DFT results

When La₂Rh₂Au [Cmmm] is calculated with r2SCAN, the resistivity rise at 300 K is 0.34 % per K, the resistivity at 77 K is 11 μΩ cm, the resistivity of 8nm wire along best of three axes at 300 K is 53 μΩ cm, the current weighted mean free path at 300 K is 4.4 nm, the Drude lifetime at 300 K is 6.7 fs and the electronic thermal conductivity by Wiedemann Franz at 300 K is 15 W/(m K).